Calculations on cubic IrPTe in P2<sub>1</sub>3, No. 198 with r2SCAN yield a 11 component of the elastic stiffness tensor in Voigt notation of 365 GPa, a 12 component of the elastic stiffness tensor in Voigt notation of 69.8 GPa and a 44 component of the elastic stiffness tensor in Voigt notation of 95.0 GPa. Calculations on tetragonal AlCuSe<sub>4</sub>Zn<sub>2</sub> in I-42m, No. 121 with r2SCAN yield a percent change in lattice parameter a per 1% change in volume of 0.34 and a percentage change in lattice constant c for a volume change of 1% of 0.31. Calculations on orthorhombic ordered Cd<sub>0.5</sub>Zn<sub>0.5</sub>S in Pmc2<sub>1</sub>, No. 26 with r2SCAN yield a specific heat capacity at 300 K of 0.380 kJ/(kg K). Calculations on hole transport in triclinic CaGeO<sub>5</sub>Zr in P-1, No. 2 with r2SCAN with spin–orbit coupling yield a thermopower at 600 K for a doping level of 1e+18 cm⁻³ of 791 μV K⁻¹, a thermopower at 600 K for a doping level of 1e+19 cm⁻³ of 593 μV K⁻¹, a thermopower at 600 K for a doping level of 1e+20 cm⁻³ of 394 μV K⁻¹ and a thermopower at 600 K for a doping level of 1e+21 cm⁻³ of 195 μV K⁻¹. With HSE06, we obtain for negative charge carriers (e⁻) in hexagonal DyInMg in P-62m, No. 189 a thermopower at 300 K for a doping level of 1e+18 cm⁻³ of -11 μV K⁻¹, a thermopower at 300 K for a doping level of 1e+19 cm⁻³ of -11 μV K⁻¹, a thermopower at 300 K for a doping level of 1e+20 cm⁻³ of -11 μV K⁻¹ and a thermopower at 300 K for a doping level of 1e+21 cm⁻³ of -11 μV K⁻¹. With r2SCAN, we obtain for cubic HfMg<sub>2</sub>O<sub>4</sub> in Fd-3m, No. 227 (temperature: 300 K) a cubic anharmonic force as a percentage of the harmonic force at classical thermal displacements of 16, a percentage contribution of four-phonon processes to the scattering of heat-carrying phonons of 3 and a coherences' conductivity κ<sub>C</sub> as a percentage of total lattice thermal conductivity of 4. With r2SCAN with spin–orbit coupling, we obtain for negative charge carriers (e⁻) in tetragonal AlCuPt<sub>2</sub> in P4/mmm, No. 123 (remark: The undoped crystal's own electrons and holes change the coefficient by 10 μV/K or more up to 10²¹ per cm³ at 300 K, up to 10²¹ at 600 K and up to 10²¹ at 900 K, and the second set's often at heavier doping and lower temperature too. Those values, of which some even have their sign reversed, hang on the overlap, and on giving electrons and holes the same relaxation time) a thermopower at 900 K for a doping level of 1e+18 cm⁻³ of 13 μV K⁻¹, a thermopower at 900 K for a doping level of 1e+19 cm⁻³ of 13 μV K⁻¹, a thermopower at 900 K for a doping level of 1e+20 cm⁻³ of 13 μV K⁻¹ and a thermopower at 900 K for a doping level of 1e+21 cm⁻³ of 11 μV K⁻¹. With r2SCAN, we obtain for rhombohedral CHf<sub>2</sub>N in R-3m, No. 166 a pressure coefficient dω/dp of the highest optical phonon of 3.2 cm-1/GPa, a mode Grüneisen parameter of the highest-frequency phonon of 1.28, a minimum mode Grüneisen parameter for frequencies at or above 50 cm-1 of 1.28 and a bulk modulus of 263 GPa.